Calculated properties

compound; case; functional; remark; slope of the defect formation energy versus biaxial strain in the (110) plane (tensile positive) [meV/%]; strain coefficient of the formation energy for uniaxial stress along [100], tension positive [meV/%]
bcc Nb; Al_{Nb}; DFT (PBEsol); "this method makes the host too soft in shear; this method missed its lab check"; 12; 8